1. ZnCu$_{3}$Pt$_{2}$ (P2$_{1}$/m, monoclinic): r²SCAN mean Pt Bader volume 17.8 Å³, mean Cu Bader volume 10.9 Å³, mean Zn Bader volume 10.5 Å³
2. HfLaGe (I4/mmm, tetragonal): r²SCAN mean La Bader volume 26.8 Å³, mean Hf Bader volume 19.7 Å³, mean Ge Bader volume 30.3 Å³
3. ZrMn6Ge6 (P6/mmm): r²SCAN mean Zr Bader volume 14.0 Å³, mean Mn Bader volume 11.4 Å³, mean Ge Bader volume 16.9 Å³
4. Ba3Te4O11 (P-1): r²SCAN mean Ba Bader volume 24.4 Å³, mean Te Bader volume 20.9 Å³, mean O Bader volume 16.3 Å³
5. CuMgY (Cmcm, orthorhombic): r²SCAN mean Y Bader volume 18.4 Å³, mean Mg Bader volume 10.6 Å³, mean Cu Bader volume 34.7 Å³
6. Se$_{2}$O$_{2}$F$_{2}$ (C2, monoclinic): r²SCAN+rVV10 mean Se Bader volume 17.1 Å³, mean O Bader volume 14.5 Å³, mean F Bader volume 15.2 Å³
7. IrCuNa$_{2}$F$_{7}$ (Imma, orthorhombic): r²SCAN mean Na Bader volume 8.6 Å³, mean Cu Bader volume 8.7 Å³, mean Ir Bader volume 14.8 Å³, mean F Bader volume 14.0 Å³
8. Al$_{3}$Mn$_{4}$V (P4/mmm, tetragonal): r²SCAN mean V Bader volume 11.8 Å³, mean Mn Bader volume 15.8 Å³, mean Al Bader volume 12.5 Å³
9. PuCe$_{2}$Cs$_{3}$Te$_{6}$ (C2/m, monoclinic): r²SCAN+rVV10 mean Cs Bader volume 40.9 Å³, mean Ce Bader volume 23.2 Å³, mean Pu Bader volume 23.9 Å³, mean Te Bader volume 51.0 Å³
10. Nb$_{6}$Cr$_{3}$O$_{11}$ (P-3m1, trigonal): r²SCAN+U mean Cr Bader volume 10.8 Å³, mean Nb Bader volume 12.1 Å³, mean O Bader volume 12.4 Å³
11. ScCoRuAl (F-43m): r²SCAN mean Sc Bader volume 9.4 Å³, mean Co Bader volume 16.3 Å³, mean Ru Bader volume 23.3 Å³, mean Al Bader volume 7.7 Å³
12. Cu$_{3}$Y$_{5}$ (P4/mmm, tetragonal): r²SCAN mean Y Bader volume 21.8 Å³, mean Cu Bader volume 28.2 Å³
13. PaHBr6 (P-1): r²SCAN+rVV10 mean Pa Bader volume 19.1 Å³, mean H Bader volume 3.7 Å³, mean Br Bader volume 38.0 Å³
14. Sn$_{2}$V$_{6}$YGe$_{4}$ (P6/mmm, hexagonal): r²SCAN mean Y Bader volume 14.6 Å³, mean V Bader volume 12.0 Å³, mean Sn Bader volume 22.6 Å³, mean Ge Bader volume 20.1 Å³
15. silver tantalate (AgTaO$_{3}$) (R-3, rhombohedral): r²SCAN mean Ag Bader volume 18.2 Å³, mean Ta Bader volume 9.3 Å³, mean O Bader volume 13.5 Å³
16. UPt$_{3}$Cs$_{2}$S$_{6}$ (Fmmm, orthorhombic): r²SCAN+rVV10 mean Cs Bader volume 36.3 Å³, mean Pt Bader volume 21.5 Å³, mean U Bader volume 18.7 Å³, mean S Bader volume 25.9 Å³
17. Cs2Ga3(As3O10)(AsO4)2 (C2/c): r²SCAN mean Cs Bader volume 37.0 Å³, mean Ga Bader volume 7.6 Å³, mean As Bader volume 7.8 Å³, mean O Bader volume 16.2 Å³
18. C$_{10}$H$_{16}$N$_{4}$O$_{9}$Pb (P-1, triclinic): r²SCAN+rVV10 mean N Bader volume 13.0 Å³, mean H Bader volume 3.3 Å³, mean Pb Bader volume 21.0 Å³, mean C Bader volume 8.7 Å³, mean O Bader volume 17.6 Å³
19. Na3Mg2SbO6 (C2/m): r²SCAN mean Na Bader volume 7.7 Å³, mean Mg Bader volume 4.7 Å³, mean Sb Bader volume 9.1 Å³, mean O Bader volume 15.0 Å³
20. Ti3FeRu4 (P4/mmm): r²SCAN mean Ti Bader volume 9.0 Å³, mean Fe Bader volume 10.8 Å³, mean Ru Bader volume 18.8 Å³
21. manganese orthotellurate (Mn$_{3}$TeO$_{6}$) (R-3, rhombohedral): r²SCAN+U mean Mn Bader volume 10.7 Å³, mean Te Bader volume 8.5 Å³, mean O Bader volume 13.6 Å³
22. cubic Y2O3 (Ia-3): r²SCAN mean Y Bader volume 12.9 Å³, mean O Bader volume 16.3 Å³
23. quadruple perovskite Mn$_{7}$NaO$_{12}$ (Im-3, cubic): r²SCAN+U mean Na Bader volume 7.8 Å³, mean Mn Bader volume 7.7 Å³, mean O Bader volume 11.2 Å³
24. NpPaRb$_{2}$Se$_{4}$ (P2/m, monoclinic): r²SCAN+rVV10 mean Rb Bader volume 28.1 Å³, mean Pa Bader volume 22.7 Å³, mean Np Bader volume 22.8 Å³, mean Se Bader volume 36.8 Å³